Simulation summary

Q: What does harmonic transition-state theory on rev-vdW-DF2 give for the reaction CH2C(O)CHC(CH2)O* + O* → CH2C(O)CHC(CH)O* + OH* on the Ir(100) surface (remark: this method missed its lab check on barriers)?
A: The log10 of the forward rate constant in s⁻¹ at 200 °C, per site at unit coverages is 2.5, the log10 of the forward rate constant in s⁻¹ at 300 °C, per site at unit coverages is 4.3, the log10 of the forward rate constant in s⁻¹ at 400 °C, per site at unit coverages is 5.6 and the log10 of the reverse reaction rate per site in s⁻¹ at unit coverages and 300 °C is 3.3.

Q: What does DFT (r2SCAN) give for the (Sn_Hf–V_O) defect complex in m-HfO2 (defect charge -2, O site with CN = 3, host d(O–Hf) = 2.04–2.14 Å) (remark: the vacancy's electrons may be shared out unevenly)?
A: The net Bader charge of one oxygen atom located 2.3 Å from the centre of the defect is -1.29 e, the net Bader charge of one oxygen atom located 2.5 Å from the centre of the defect is -1.29 e, the net Bader charge of one hafnium atom located 2.5 Å from the centre of the defect is 2.37 e, the net Bader charge of one hafnium atom located 2.6 Å from the centre of the defect is 2.36 e, the average Bader charge of 2 O atoms 2.8 Å from the defect center is -1.31 e and the net Bader charge of one oxygen atom located 2.9 Å from the centre of the defect is -1.31 e.

Task: estimate the DFT (r2SCAN) result for an O atom (bonded to 1 In, 2 Ga and 1 Zn; 3.91 Å from the defect) at interstitial H (charge +1; as a hydroxyl; nearest metals Ga at 2.2 Å, Zn at 2.3 Å, Zn at 2.3 Å, Zn at 2.7 Å and Zn at 2.8 Å) in In-Ga-Zn oxide (amorphous, 1:3:6 metal atomic ratio) (remark: such values missed their lab check; a learned potential made the glass; includes a lasting rearrangement of the glass).
Answer: ¹⁷O C_Q 2.95 MHz and asymmetry ηQ of the quadrupole coupling tensor 0.65

Task: estimate the PBEsol ΔSCF on HSE06 geometries result for an O atom (bonded to 1 H at 0.99 Å and 3 Hf at 2.13 to 2.67 Å; bonded to the added H; 2.6 Å into the amorphous HfO2 from the interface) at interstitial H (charge +1; 1.7 Å into the amorphous HfO2 from the interface) in a stack of amorphous HfO2 on amorphous InGaZnO4 (remark: atoms' shifts narrowly missed their lab check; one small model of the interface).
Answer: O 1s CLS vs. mean BE inside defect-free a-HfO2 1.51 eV, initial-state component of the O 1s binding-energy shift, referenced to the average peak position inside the pristine a-HfO2 0.94 eV and final-state shift ΔEFS(O 1s) vs. the mean line inside a-HfO2 without the defect 0.57 eV

Task: estimate the DFT-LDA result for a bilayer of PtSSe (Se-Pt-S from the bottom) on GaS in AbbA AbC stacking (sites lettered from the bottom, anions in capitals, strained to a common lattice) (remark: not checked against measurements).
Answer: total-energy difference E_tot − E_tot(AbbA BcA) 57.79 meV per unit cell, spacing of the atomic planes bounding the van der Waals gap 3.752 angstrom and out-of-plane potential difference (top minus bottom, in vacuum) -738.9 mV

Task: estimate the LAK on r²SCAN geometries result for a Ga atom (neighbours O at 1.87, 1.87 and 1.93 Å; H at 1.55 Å; nearest metal Zn at 2.80 Å; 1.55 Å from the defect) at an O vacancy holding two H (charge 0; as two H on metals; the missing O was bonded to 2 Ga and 1 Zn; nearest metals Ga at 1.7 Å, Ga at 1.9 Å, Zn at 2.0 Å, Zn at 3.0 Å and Ga at 3.1 Å) in a-Ga-Zn-O (cation ratio Ga:Zn = 2:1) (remark: such values missed their lab check; a learned potential made the glass).
Answer: NQCC C_Q for Ga-71 -25.1 MHz and asymmetry ηQ of the quadrupole coupling tensor 0.25

Task: estimate the HSE06 ΔSCF on r²SCAN+rVV10 geometries result for a surface N atom (bonded to 3 Ga, and to Al of the adsorbate; level with the adsorbate-free surface's top heavy atom; one of 2 alike) beside intact adsorbed AlCl3 on bare GaN(10-10) (coverage 1.01 per nm²) (remark: its lab check passed, but had no case like this; at best metastable, as a reacted form is lower).
Answer: N 1s core-level binding energy (CLBE, from the surface's pre-adsorption vacuum level, aligned to one measured peak) 401.82 eV and XPS chemical shift of N 1s from the substrate component 0.04 eV

Task: estimate the hybrid DFT (HSE06) result for the (V_C–H_i) defect complex in 4H-SiC (C(k) site, total magnetization 1 μ_B (q = 0) and 0 μ_B (q = -1)).
Answer: (1-/0) charge transition level above the VBM 2.60 eV and (1-/0) charge transition level below the CBM 0.54 eV

Q: What does B2GP-PLYP-D3(BJ)//ωB97X-D3(BJ) give for the gas-phase dissociative ionization e⁻ + Ti(NMe2)3(OSiH3) → Ti(NMe2)3 + SiH3O⁺ (rearranged) + 2 e⁻ (remark: not checked against measurements)?
A: The 0 K thermochemical limit for the reaction is 11.78 eV.

Q: What does ωB97M-V/SMD//B3LYP-D4 give for acidic Si–O hydrolysis (cluster: Si(OSiH3)(OH)2-OSiH3, model for: SiO2, etchant: aq. H3O⁺) (microsolvated by 6 extra waters, 1 mol/L etchant, associative route, not the most favorable path found) (remark: this method missed its lab check; probably too high, as the hydronium must stay beside the bond)?
A: The Gibbs energy of activation at 25 °C taken as the largest increase from the reactants or any preceding minimum is 81.6 kJ/mol.

Task: estimate the DFT (r2SCAN) result for grain boundary diffusion of Ru along the Σ7 (321)[-111] symmetric tilt boundary in fcc Rh (remark: this method missed its lab check).
Answer: energy penalty for substitutional occupancy by Ru relative to its most stable state there 0.00 eV, energy of the Ru_Rh–v_Rh pair above the most favourable Ru configuration there 1.01 eV and E(Ru interstitial or interstitialcy) − E(most stable Ru state there) 1.66 eV

Task: estimate the HSE06 on r²SCAN geometries result for a Zn atom (bonded to 4 O; 3.70 Å from the defect) at an O vacancy (charge 0; the missing O was bonded to 2 In and 2 Zn; nearest metals In at 1.3 Å, Zn at 2.1 Å, In at 2.4 Å, Zn at 3.1 Å and Zn at 3.1 Å) in In-Ga-Zn oxide (amorphous, 2:1:3 metal atomic ratio) (remark: such values missed their lab check; a learned potential made the glass).
Answer: ⁶⁷Zn quadrupolar coupling constant C_Q 30.2 MHz